DFT results

Q: What does PET-MAD-S 1.6 (machine-learned potential) give for Sc2InS (scandium indium sulfide) (R-3m)?
A: The enthalpy of formation is -1.32 eV/atom.